ligand redistribution ZrCl4(g) + AlH3(g) → ZrHCl3(g) + AlH2Cl(g)
functional: ωB97X-D3(BJ)
Zr-Cl distance (reacting bond in the first reactant): 2.31 Å
Zr-Cl Mayer bond order (reacting bond in the first reactant): 1.12
Hirshfeld charge on the Zr in the first reactant: 0.63 e
Al-H distance (reacting bond in the second reactant): 1.59 Å
Al-H Mayer bond order (reacting bond in the second reactant): 0.95
Hirshfeld charge on the Al in the second reactant: 0.49 e

encounter complex for gas-phase conversion of ZrCl4 and Zn(C2H5)2 into Zr(C2H5)Cl3 and Zn(C2H5)Cl by ligand exchange, singlet state
functional: ωB97X-D3(BJ)
Zr-Cl distance (bond that the reaction breaks): 2.39 Å
Zr-Cl Mayer bond order (bond that the reaction breaks): 0.94
Zn-C distance (bond that the reaction breaks): 2.05 Å
Zn-C Mayer bond order (bond that the reaction breaks): 0.68
Zr-C distance (bond that the reaction forms): 2.51 Å
Zr-C Mayer bond order (bond that the reaction forms): 0.38

gaseous ZrCl3⁻, singlet, anion of: zirconium trichloride
functional: ωB97X-D3(BJ)
remark: a ground state's spin is unsure
Zr-Cl distance (center to ligand): 2.400 Å
smallest Cl-Zr-Cl angle: 118 degrees
largest Cl-Zr-Cl angle: 122 degrees

gaseous ZrClBr3⁺, doublet, cation of: tribromochlorozirconium
functional: ωB97X-D3(BJ)
Zr-Cl distance: 2.263 Å
shortest Zr-Br distance (center to ligand): 2.403 Å
longest Zr-Br distance (center to ligand): 2.533 Å
smallest Br-Zr-Br angle: 70 degrees
largest Br-Zr-Br angle: 116 degrees
smallest Br-Zr-Cl angle: 115 degrees

gaseous ZrCl2(OEt)⁺, singlet, cation of: dichloro(ethoxo)zirconium
functional: ωB97X-D3(BJ)
Zr-Cl distance (center to ligand): 2.279 Å
Zr-O distance: 1.820 Å
Cl-Zr-Cl angle: 112 degrees
Cl-Zr-O angle: 109 degrees